Calculated properties

HSE06+D3(BJ)//r2SCAN+rVV10 run on Mn_2 on OH-covered monoclinic HfO2(-111) (terminal OH: 2.3 nm⁻², bridging OH: 2.3 nm⁻²), unreacted with the surface (remark: the same calculation in r2SCAN+rVV10 missed its lab check; may include a change of the surface itself; its magnetic state differs between methods) finished: energy of the heaped or upright form relative to the flat-lying form = 1.69 eV